First-principles data

Compound, Space group, Case, Functional, Lattice parameter a [Å], Lattice constant b [Å], c [Å], Mass per unit volume [g cm⁻³], Mean nearest-neighbor separation [Å], Shortest center-to-vertex distance in the Sb coordination polyhedron [Å]
InGaAsSb, Pmm2, -2.4% strain applied along the [100] axis, PBE, 4.256, 4.399, 6.292, 5.375, 2.612, 2.677